Ag₂MgGeSe₃Te (Cm, monoclinic) by PET-OMat-S (machine-learned potential) (remark: without LO-TO splitting) -> maximum zone-center phonon frequency (no LO-TO splitting) 261 1/cm
Mg3ZnGa2P2N8 (P1) by PET-OMat-S (machine-learned potential) -> formation energy from the elements -0.8 eV per atom
Cs2RhCl2Br4 (I4/mmm) by v2-sregTM -> near-Fermi-level density of states (DOS, window half-width ≈ 0.2 eV) 0.870 states/eV per atom, spin polarization around the Fermi energy -68.98 %, largest atomic spin magnetic moment 0.456 μB
Sc₂Co₃Al (P6₃/mmc, hexagonal) by HSE06 hybrid DFT (remark: doubtful: a missing or small moment may come from starting with too little spin, or none) -> elastic stiffness coefficient c33 263.2 GPa, elastic stiffness coefficient c44 35.27 GPa
TiNbSn2As2 (P4mm) by r2SCAN meta-GGA -> near-Fermi-level density of states (DOS, window half-width ≈ 0.2 eV) 0.295 states/eV per atom
K2LiRhF6 (Fm-3m) by DFT-LDA -> calculated energy gap 1.9 eV
HfAgSi2 (P4/nmm) by HSE06 hybrid DFT -> formation energy from the elements -0.3 eV per atom
Sr2VO4 (I4/mmm), on the lattice of Sr2SiO4 by DFT-LDA -> near-Fermi-level density of states (DOS, window half-width ≈ 0.2 eV) 0.314 states/eV per atom, spin polarization around the Fermi energy 68.62 %, largest atomic spin magnetic moment 0.530 μB
Na₂ScAsSe₂S₂ (P2/m, monoclinic), lattice parameters set to Na₂ScSbSe₂S₂ values by HSE06 hybrid DFT -> calculated minimum direct energy gap 2.076 eV, hole effective mass (harmonic mean over directions) 0.390 m_0
Hg₃Mg₅S₇Se (P3m1, trigonal), +2% (0001) biaxial strain by SevenNet-l3i5 (machine-learned potential) -> volume 26 Å^3/atom
anatase TiO2 (I41/amd), -3% biaxial strain in the (001) plane, other dimensions held by r2SCAN meta-GGA -> elastic strain energy 38.68 meV/atom, mean in-plane stress (negative in compression) -18.98 GPa
NbSn₂ (Fddd, orthorhombic), under an applied pressure of 2 GPa by DFT-LDA -> near-Fermi-level density of states (DOS, window half-width ≈ 0.4 eV) 0.528 states/eV per atom